r2SCAN run on ScGa2AlN4 (space group Amm2), +1.5% uniaxial strain along [100] finished: strain-induced change in total energy = 1.930 meV per atom, tension-positive uniaxial stress = 3.610 GPa
PBEsol run on AlB3N4 (space group P-43m, no. 215), -1.5% uniaxial strain parallel to [111] finished: strain-induced change in total energy = 3.465 meV per atom, tension-positive uniaxial stress = -10.41 GPa